PuNi3-type Ir3Y(0001), top layer Y, then 3 Ir | r2SCAN meta-GGA | work function φ: 2.17 eV
Ag2BiSbSe4 (Imma), Te atom occupying a Sb lattice site (TeSb) | r²SCAN with HSE06 band edges (remark: further charges may be stable) | E(+1/0) - E_VBM: 0.41 eV | E_CBM - E(+1/0): 0.25 eV
Fe2ILa2(10-13) (P6_3/mmc), top layer I, then LaFe | r²SCAN+rVV10 | Fe magnetic moment (topmost sites, within atomic spheres): 2.71 Bohr magnetons
As2CaZn2 (P-3m1), As self-interstitial (As(i)) | r²SCAN with HSE06 band edges | zero-phonon line for electron capture in charge state 0: 1.02 eV | relaxation energy for electron capture in charge state 0: 0.24 eV | average phonon energy for electron capture in charge state 0: 25 meV | lower-bound Huang-Rhys factor for capture of an electron by the defect with charge 0: 9.7 | classical barrier for nonradiative electron capture in the 0 charge state: 0.63 eV | photoluminescence peak energy for radiative recombination of a conduction-band electron with the defect in charge state 0: 0.78 eV
Cr4InMgSe8(111) (F-43m), top layer Cr, then In | r2SCAN meta-GGA | work function φ: 3.97 eV
Ba10Cu5O17 (P-1) | r2SCAN meta-GGA | minimum Cu–O interatomic distance: 1.85 angstrom | minimum Ba–O interatomic distance: 2.65 angstrom
AuGa4Pt3Sr2(112) (P-4m2), top layer PtGa, then Sr2PtAuGa2 | r2SCAN meta-GGA | work function φ: 3.63 eV
Ir2ScY(001) (P4/mmm), top layer a half-occupied layer of Y, then Ir | r2SCAN meta-GGA | E_surf: 1.85 J/m2
Au2InTb (Fm-3m), neutral In vacancy defect (VIn), μ_In at the In-rich limit | r2SCAN meta-GGA | formation energy of the unrelaxed defect: 1.87 eV
KVP2S7 (C2), (021) surface, ending in S over S and P, from the bulk band edges | HSE06 hybrid DFT | electron affinity: 3.93 eV
DyIn5Rh(112) (P4/mmm), top layer 2 In, then DyRhIn | r2SCAN meta-GGA | E_surf: 0.90 J/m2
X1 phase O5SiY2, N atom occupying an O lattice site (NO), at (0.29, 0.07, 0.34), Wyckoff 4e, for the growth condition that minimizes the defect's E_f | r²SCAN with HSE06 band edges | defect formation enthalpy with the Fermi energy at midgap: 1.37 eV